Task: estimate the DFT-r2SCAN result for intermetallic Ag10CoNi (space group I4/mmm, #139).
Answer: computed E_gap 0.00 eV

Q: What does GW (G0W0 from HSE06) give for As1 Br6 Li2 Tl1 (space group R-3, #148)?
A: The computed E_gap is 4.00 eV.